Compound  Space group  Case  Method  Remark  Formation energy [eV/atom]
Ba2ZrSnO6  P4/mmm  -  PBE  -  -2.74
MoSeTe  P-6m2  -  LDA  doubtful: it includes the strain energy of another functional's geometry  -0.41
TaNb3Co8  R3m  -  LDA  doubtful: it includes the strain energy of another functional's geometry  -0.25
Hf2TaNbN4  P-6m2  P-6m2 order with 20% unlike pairs  PET-MAD-S 1.6 (machine-learned potential)  -  -1.61
ordered W0.5Mo0.5O3  P2_1/m  -  rev-vdW-DF2  -  -2.15
GeWO5  Amm2  -  PBEsol  -  -1.79
CSiO4  P2_1  -  PBE  -  -1.75
NaCuRe2O8  I-4  -  SevenNet-l3i5 (machine-learned potential)  -  -1.47
LaBiIn2O6  P-3m1  -  MACE-MPA-0 (machine-learned potential)  -  -2.09
Pb2HgTe3  Immm  -  LDA  -  -0.24
In3Al2BN6  P31m  -  PET-OMat-S (machine-learned potential)  -  -0.35
TiTa3Co8  P3m1  -  MACE-MPA-0 (machine-learned potential)  -  -0.25
Hf5TiN6  P4/mmm  -  rVV10  doubtful: it includes the strain energy of another functional's geometry  -1.72
FeCo2  P-3m1  -  r²SCAN  doubtful: it includes the strain energy of another functional's geometry  0.01
Mg5S3SeTe  R3m  -  PET-OMat-S (machine-learned potential)  -  -1.24
SnGe2Si2  Cm  -  r²SCAN  -  0.07